crystal & space group & system & theory & result \\
\hline
CuZnAs & P63mc & +2.4% biaxial strain in the (11-20) plane & hybrid DFT (HSE06) & strain-induced change in total energy 6.948 meV atom⁻¹; half-trace of the in-plane stress tensor (compression negative) 2.427 GPa \\
CuInTe2 & I-42d, No. 122 & shear strain of +3.6% between the [110] and [001] directions & DFT-PBEsol & strain-induced change in total energy 3.306 meV atom⁻¹; shearing stress (τ) 1.005 GPa \\
YTeBr & Pmmn, No. 59 & (001)-plane biaxial strain: -1% & r2SCAN+D3(BJ) & strain-induced change in total energy 2.015 meV atom⁻¹; half-trace of the in-plane stress tensor (compression negative) -0.944 GPa \\
D019 WCo3 & P63/mmc & -3% biaxial strain in the (0001) plane & PET-OMat-S (machine-learned potential) & strain-induced change in total energy 38.73 meV atom⁻¹; half-trace of the in-plane stress tensor (compression negative) -19.10 GPa \\
AgCuAl2O4 & P-6m2, No. 187 & (0001)-plane biaxial strain: +0.5% & DFT (r2SCAN) & strain-induced change in total energy 0.499 meV atom⁻¹; half-trace of the in-plane stress tensor (compression negative) 1.897 GPa \\
SnGe7Si4 & P1, No. 1 & (001)-plane biaxial strain: +0.8% & GFN1-xTB (tight binding) & strain-induced change in total energy 1.400 meV atom⁻¹; half-trace of the in-plane stress tensor (compression negative) 1.157 GPa \\
BaHgAsH & P4/nmm, No. 129 & -1.5% biaxial strain parallel to (001), zero out-of-plane strain & PET-MAD-S 1.6 (machine-learned potential) & strain-induced change in total energy 3.221 meV atom⁻¹; half-trace of the in-plane stress tensor (compression negative) -1.542 GPa \\
GaAl2N3 & P3m1, No. 156 & +2% biaxial strain parallel to (0001), zero out-of-plane strain & DFT-PBEsol & strain-induced change in total energy 12.50 meV atom⁻¹; half-trace of the in-plane stress tensor (compression negative) 9.309 GPa \\
B3NP2 & Imm2, No. 44 & +3.6% axial strain along [001] at fixed cross-section & DFT-PBEsol & strain-induced change in total energy 15.74 meV atom⁻¹; applied uniaxial stress (σ > 0 for tension) 14.65 GPa \\
Ba2ScSbO6 & Fm-3m, No. 225 & (001)-plane biaxial strain: +2.25% & SCAN & strain-induced change in total energy 12.60 meV atom⁻¹; half-trace of the in-plane stress tensor (compression negative) 6.435 GPa \\
CdAlGaSe3Te & P1, No. 1 & (100)-plane biaxial strain: +1.5% & r2SCAN+SOC & strain-induced change in total energy 2.664 meV atom⁻¹; half-trace of the in-plane stress tensor (compression negative) 1.004 GPa \\
Zr2Fe2Al & Immm, No. 71 & [100] axis strained uniaxially by -3% & EAM (force field) & strain-induced change in total energy 3.561 meV atom⁻¹; applied uniaxial stress (σ > 0 for tension) -2.184 GPa \\
GaAlAsSb & Pmm2 & -1.5% biaxial strain in the (001) plane, other dimensions held & PET-OMAD-S (machine-learned potential) & strain-induced change in total energy 4.621 meV atom⁻¹; half-trace of the in-plane stress tensor (compression negative) -1.979 GPa \\
FrK4Br5 & Immm, No. 71 & +3.6% axial strain along [010] at fixed cross-section & PET-MAD-S 1.6+D3(BJ) (machine-learned potential) & strain-induced change in total energy 5.014 meV atom⁻¹; applied uniaxial stress (σ > 0 for tension) 1.043 GPa \\
Ag2CdSiS4 & Pmn21 & +1.6% biaxial strain in the (010) plane & PBEsol+D3 & strain-induced change in total energy 2.506 meV atom⁻¹; half-trace of the in-plane stress tensor (compression negative) 1.204 GPa \\
Ba3SrC8 & C2, No. 5 & shear strain of +3.6% between the [100] and [010] directions & DFT (r2SCAN) & strain-induced change in total energy 2.607 meV atom⁻¹; shearing stress (τ) 1.020 GPa \\
InB3Sb2As2 & Amm2 & -3% biaxial strain in the (001) plane & MACE-MPA-0 (machine-learned potential) & strain-induced change in total energy 9.790 meV atom⁻¹; half-trace of the in-plane stress tensor (compression negative) -2.750 GPa \\
InAl2N3 & P-3m1, No. 164 & +1.6% axial strain along [11-20] at fixed cross-section & PET-OMat-S (machine-learned potential) & strain-induced change in total energy 3.349 meV atom⁻¹; applied uniaxial stress (σ > 0 for tension) 6.753 GPa \\
half-Heusler ZrRuTe & - & [111] axis strained uniaxially by +2.4% & revTPSS & strain-induced change in total energy 5.851 meV atom⁻¹; applied uniaxial stress (σ > 0 for tension) 3.816 GPa \\
ZrAuAl & F-43m, No. 216 & (001)-plane biaxial strain: -1% & PET-OMat-S (machine-learned potential) & strain-induced change in total energy 2.261 meV atom⁻¹; half-trace of the in-plane stress tensor (compression negative) -1.711 GPa \\
Hg4CdSe2Te3 & Imm2 & +0.5% biaxial strain in the (010) plane & DFT-PBEsol & strain-induced change in total energy 0.339 meV atom⁻¹; half-trace of the in-plane stress tensor (compression negative) 0.339 GPa \\
α-AgAlO2 & - & +1.6% biaxial strain parallel to (0001), zero out-of-plane strain & DFT (r2SCAN) & strain-induced change in total energy 6.531 meV atom⁻¹; half-trace of the in-plane stress tensor (compression negative) 6.076 GPa \\
BiSeBr & P63mc, No. 186 & (0001)-plane biaxial strain: +2.25% & PET-MAD-S 1.6+D3(BJ) (machine-learned potential) & strain-induced change in total energy 5.531 meV atom⁻¹; half-trace of the in-plane stress tensor (compression negative) 1.230 GPa \\
anatase (TiO2) & - & shear strain of +3% between the [001] and [100] directions & r2SCAN+D3(BJ)-ATM & strain-induced change in total energy 1.597 meV atom⁻¹; shearing stress (τ) 1.508 GPa \\